DFT (r2SCAN) gives the neutral Hᵢ defect in Al1 Cu1 Pt1 Ti1 [F4̄3m] (32-atom cell, from the pure elements) an energy of formation of 0.64 eV.
DFT (LDA) predicts that the neutral Vac(S) defect (site 8 of 10) in Nb1 S10 Sn3 Ti1 [P3m1] (45-atom cell, from the pure elements) (remark: doubtful: it includes the strain energy of another functional's geometry) has an energy of formation of 1.93 eV.
DFT (PBEsol) gives a neutral Se vacancy (site 3 of 3) in Ba2ZnSe3 [Pnma] (48-atom cell, from the pure elements) an energy of formation of 3.49 eV.
MACE-MPA-0 (machine-learned potential) predicts that the neutral Vac(Ga) defect in Ga1 Sr4 Zn3 [Pmm2] (32-atom cell, from the pure elements) (remark: doubtful: it relaxed to a cell whose proportions differ from the given one's by over 8%) has an energy of formation of 1.00 eV.
DFT (r2SCAN) gives the neutral Ti(Bi) defect in Bi1 N2 S1 Ti4 [P6̄m2] (32-atom cell, from the pure elements) an energy of formation of -0.02 eV.
hybrid DFT (HSE06) gives a neutral Mg vacancy (site 1 of 3) in SrMg5Y4 [P4/mmm] (40-atom cell, from the pure elements) (remark: doubtful: it includes the strain energy of another functional's geometry) an energy of formation of 1.79 eV.
DFT (r2SCAN) gives the neutral Fᵢ defect in Au2 Cs3 K1 P2 [Pm] (32-atom cell, from the pure elements) an energy of formation of -4.24 eV.
r²SCAN+D3(BJ)-ATM predicts that a neutral H interstitial in Sc4CSb2 [I4/mmm] (35-atom cell, from the pure elements) has an energy of formation of 0.27 eV.
DFT (r2SCAN) predicts that the neutral Vac(Ba) defect in Ba1 Bi1 Hg1 Na1 [F4̄3m] (32-atom cell, from the pure elements) has an energy of formation of 3.34 eV.
hybrid DFT (HSE06) gives the neutral Rh(P) defect in La3 P2 Rh9 [P3̄m1] (28-atom cell, from the pure elements) (remark: doubtful: it includes the strain energy of another functional's geometry) an energy of formation of 5.72 eV.
hybrid DFT (HSE06) predicts that the neutral Hᵢ defect in Ca1 Mn1 O1 S1 [Cmc2₁] (32-atom cell, from the pure elements) (remark: not the ground state) has an energy of formation of 1.03 eV.
hybrid DFT (HSE06) gives the neutral Vac(Ge) defect in Ba9 Ge4 O1 [C2/m] (28-atom cell, from the pure elements) (remark: doubtful: it includes the strain energy of another functional's geometry) an energy of formation of 2.32 eV.
SCAN+rVV10 predicts that the neutral Vac(O) defect (site 1 of 4) in lanthanum orthoniobate (LaNbO₄) [P2₁] (24-atom cell, from the pure elements) (remark: doubtful: it includes the strain energy of another functional's geometry) has an energy of formation of 6.09 eV.
DFT (r2SCAN) predicts that the neutral Pd(Au) defect in Au2 Cr1 Pd1 [P4/mmm] (32-atom cell, from the pure elements) has an energy of formation of -0.09 eV.
hybrid DFT (HSE06) gives the neutral Se(Zr) defect (next to 1 S, 4 Se and 1 Te) in a sheet of S2 Se3 Te1 Zr3 (27-atom cell, from the pure elements) an energy of formation of 5.61 eV.
hybrid DFT (HSE06) gives the neutral Ti(Nb) defect in Co3 Nb1 Ti2 [Imma] (24-atom cell, from the pure elements) (remark: doubtful: it includes the strain energy of another functional's geometry) an energy of formation of -0.38 eV.
hybrid DFT (HSE06) predicts that the neutral Vac(In) defect (site 2 of 4) in As3 In4 N1 [P2₁] (32-atom cell, from the pure elements) (remark: doubtful: it includes the strain energy of another functional's geometry) has an energy of formation of 2.05 eV.
DFT (PBEsol) gives a neutral Al-on-Sb antisite (site 2 of 2) in Al7As4Sb3 [Imm2] (28-atom cell, from the pure elements) an energy of formation of 2.61 eV.
HSE06+D3(BJ) predicts that the neutral Pb(Ca) defect in Ca2 I6 Pb1 [P3̄1m] (27-atom cell, from the pure elements) (remark: doubtful: it includes the strain energy of another functional's geometry) has an energy of formation of 3.42 eV.
vdW-DF2 predicts that the neutral Vac(Se) defect (site 4 of 8) in Cd5 Se8 Zn3 [P3m1] (48-atom cell, from the pure elements) (remark: doubtful: it includes the strain energy of another functional's geometry) has an energy of formation of 1.04 eV.
hybrid DFT (HSE06) gives the neutral Vac(P) defect (site 4 of 5) in Al2 As2 Ga5 P5 [Cm] (28-atom cell, from the pure elements) (remark: doubtful: it includes the strain energy of another functional's geometry) an energy of formation of 4.17 eV.
r²SCAN+D3(BJ)-ATM predicts that a neutral Se interstitial in Hg2Zn2Se3Te [P-4m2] (32-atom cell, from the pure elements) (remark: doubtful: it includes the strain energy of another functional's geometry) has an energy of formation of 1.10 eV.
hybrid DFT (HSE06) predicts that a neutral O vacancy (next to 2 Fe) in Ba2FeTaO6 [P4/mmm] (30-atom cell, from the pure elements) (remark: not the ground state; doubtful: it includes the strain energy of another functional's geometry) has an energy of formation of 3.96 eV.
DFT (PBEsol) predicts that a neutral Cd-on-Zn antisite in Mg3Cd3Zn2O8 [C2/m] (32-atom cell, from the pure elements) has an energy of formation of 0.87 eV.